Computed values

With r2SCAN+rVV10, we obtain for K$_{2}$Se$_{5}$ (potassium pentaselenide) [Cmcm] a B$_{0}$ of 25 GPa. With r2SCAN, we obtain for Lu$_{5}$CN$_{4}$ [I4/m] a B$_{0}$ of 176 GPa. Calculations on Al3Ti4Ta2NbO20 [Pnc2] with r2SCAN yield a B$_{0}$ of 227 GPa. With r2SCAN+rVV10, we obtain for K3Cu5Se5 [Cmcm] a B$_{0}$ of 35 GPa. With r2SCAN+rVV10, we obtain for LiInSb$_{4}$ [F222] a B$_{0}$ of 27 GPa. With r2SCAN+D4, we obtain for Ta2O3(SeO3)2 [C2/m] a B$_{0}$ of 97 GPa. Calculations on Ba$_{7}$Th(BO$_{3}$)$_{6}$ [R-3] with r2SCAN yield a B$_{0}$ of 40 GPa. Calculations on CuO [P4/mbm] with r2SCAN+U yield a B$_{0}$ of 169 GPa. With r2SCAN+rVV10, we obtain for CsInAs$_{4}$ [C2] a B$_{0}$ of 21 GPa. Calculations on CaBiFeTiO6 [R3] with r2SCAN+U yield a B$_{0}$ of 144 GPa. With r2SCAN+D4, we obtain for ZrNb$_{2}$ [Fd-3m] a B$_{0}$ of 143 GPa. With r2SCAN, we obtain for MgSb4O11 [C2] a B$_{0}$ of 161 GPa.